DFT results

## (100) AlBAs<sub>2</sub> surface (space group P-4m2), film thickness 5.5 Å
hybrid DFT (HSE06) results
remark: doubtful
work function: 5.21 eV

## (010) Ru<sub>3</sub>Ga<sub>2</sub>Al surface (space group Cmmm), film thickness 19.0 Å
r2SCAN+SOC results
work function: 4.68 eV